Calculated properties

rock-salt CaSe (space group Fm-3m) by r²SCAN -> lattice constant a 5.943 Å, density 3.766 g/cm³, mean distance to the nearest neighbour 2.972 Å, mean distance from Ca to its 6 nearest neighbours 2.972 Å; vs expt.: a = 5.91 Å (host lattice for dilute Eu2+ doping), density = 3.8 g/cm³
Ge₅Si₉ (space group R3m), Bi-for-Ge substitution (site 5 of 5), 1 out of 15 by GGA-PBEsol -> lattice constant a 3.913 Å, lattice constant c 67.26 Å, mean distance from the doped site to its 4 nearest neighbours 2.687 Å, change in volume per atom 1.530 %
MoTe₄Br (space group P-1) by r2SCAN+D3(BJ) -> lattice constant a 6.844 Å, lattice constant b 7.873 Å, lattice constant c 7.927 Å, density 6.249 g/cm³, mean distance to the nearest neighbour 2.757 Å, mean spacing of the layers 6.573 Å
HfTi₂N₃ (space group Immm) by GGA-PBE -> lattice constant a 3.092 Å, lattice constant b 4.370 Å, lattice constant c 9.263 Å, density 8.390 g/cm³, mean distance to the nearest neighbour 2.149 Å, shortest distance between two atoms 2.131 Å
CdZnSe₂ (space group P3m1), Cl-for-Se substitution (next to 1 Cd and 3 Zn), with 5.56% chlorine by GGA-PBEsol -> lattice constant a 4.150 Å, lattice constant c 6.822 Å, mean distance from the doped site to its 4 nearest neighbours 2.680 Å, change in volume per atom 1.360 %
cadmium monosulfide (CdS) (space group I4/mmm), Ga-for-Cd substitution, +3% (001) epitaxial strain, dopant fraction 1/16 by GGA-PBEsol -> lattice constant a 3.937 Å, lattice constant c 5.260 Å, mean distance from the doped site to its 6 nearest neighbours 2.583 Å, change in volume per atom -0.566 %
HfVS₄, ultrathin sheet by GGA-PBE -> lattice constant a 5.992 Å, lattice constant b 6.953 Å, mean distance to the nearest neighbour 2.416 Å, height between the outermost atoms 2.936 Å, mean distance from Hf to its 6 nearest neighbours 2.532 Å
Ge₃SSeTe (space group P3m1) by GGA-PBEsol -> lattice constant a 3.956 Å, lattice constant c 9.907 Å, density 5.645 g/cm³, mean distance to the nearest neighbour 2.684 Å, shortest distance between two atoms 2.589 Å
Ta₃C₂Si (space group P6₃/mmc), B-for-C substitution, with 6.25% boron by r²SCAN -> lattice constant a 3.172 Å, lattice constant c 17.67 Å, mean distance from the doped site to its 6 nearest neighbours 2.239 Å, change in volume per atom 0.344 %
BaNi2As2 (space group C2/m) by GGA-PBEsol -> lattice constant a 12.03 Å, lattice constant b 4.119 Å, lattice constant c 4.155 Å, density 6.917 g/cm³, mean distance to the nearest neighbour 2.529 Å, β of the conventional cell 109.4 °
HfAl (space group P4/mmm) by r²SCAN -> lattice constant a 2.991 Å, lattice constant c 4.143 Å
In5GaP2As4 (space group Pm) by GGA-PBE -> lattice constant a 7.407 Å, lattice constant b 4.261 Å, lattice constant c 10.47 Å, density 5.051 g/cm³, mean distance to the nearest neighbour 2.579 Å, β of the conventional cell 90.03 °
MgSnO2 (space group Pm), In substituting for Sn (site 2 of 3), 1 in 6 by r2SCAN+D3(BJ) -> lattice constant a 6.508 Å, lattice constant b 4.064 Å, lattice constant c 6.974 Å, mean distance from the doped site to its 4 nearest neighbours 2.293 Å, change in volume per atom -0.286 %
AlBN₂ (space group Pmc2₁) by GGA-PBEsol -> lattice constant a 2.816 Å, lattice constant b 5.014 Å, lattice constant c 4.555 Å, density 3.398 g/cm³, mean distance to the nearest neighbour 1.656 Å, mean distance from Al to its 4 nearest neighbours 1.865 Å
W₂S₃Se (space group Pm) by r2SCAN+D3(BJ) -> lattice constant a 6.569 Å, lattice constant b 3.203 Å, lattice constant c 11.08 Å, density 8.057 g/cm³, mean distance to the nearest neighbour 2.423 Å, β of the conventional cell 106.3 °
PtPdGe₂ (space group Pmn2₁) by GGA-PBEsol -> lattice constant a 3.648 Å, lattice constant b 5.713 Å, lattice constant c 6.130 Å, density 11.61 g/cm³, mean distance to the nearest neighbour 2.483 Å, shortest distance between two atoms 2.478 Å
MoRu₃Cu₂ (space group P-6m2), Au-for-Ru substitution (next to 3 Cu, 3 Mo and 6 Ru), with 8.33% gold by r²SCAN -> lattice constant a 2.717 Å, lattice constant c 12.83 Å, mean distance from the doped site to its 12 nearest neighbours 2.726 Å, change in volume per atom 1.091 %
Ga4P3As (space group P-4m2) by DFT-LDA -> lattice constant a 3.855 Å, lattice constant c 10.88 Å
GaAlP₂ (space group R3m), Ni-for-Al substitution, 1 out of 7 by GGA-PBE -> lattice constant a 3.877 Å, lattice constant c 18.98 Å, mean distance from the doped site to its 4 nearest neighbours 2.264 Å, change in volume per atom -1.328 %
6H-carborundum (space group P6₃mc), Al-for-Si substitution (site 2 of 3), 1 out of 24 by GGA-PBE -> lattice constant a 3.098 Å, lattice constant c 15.25 Å, mean distance from the doped site to its 4 nearest neighbours 1.986 Å, change in volume per atom 0.677 %
Sn₂Ge₃SiN₈ (space group Cm), Sb-for-Ge substitution (6-fold site), 1 out of 6 by GGA-PBEsol -> lattice constant a 10.33 Å, lattice constant b 6.020 Å, lattice constant c 6.066 Å, mean distance from the doped site to its 6 nearest neighbours 2.098 Å, change in volume per atom 3.707 %
CuInSe2 (space group R3m) by GGA-PBE -> lattice constant a 4.157 Å, lattice constant c 20.40 Å, density 5.489 g/cm³, mean distance to the nearest neighbour 2.502 Å, shortest distance between two atoms 2.435 Å; vs expt.: CuInSe2 (chalcopyrite, I-42d): density = 5.65 g/cm³
hexagonal tungsten silicide by GGA-PBE -> lattice constant a 4.614 Å, lattice constant c 6.645 Å; vs expt.: a = 4.614, c = 6.414 Å (hexagonal)
TiSnSe₄ (space group Pmn2₁) by rVV10 -> lattice constant a 3.724 Å, lattice constant b 6.750 Å, lattice constant c 12.03 Å, density 5.297 g/cm³, mean distance to the nearest neighbour 2.632 Å, mean spacing of the layers 6.017 Å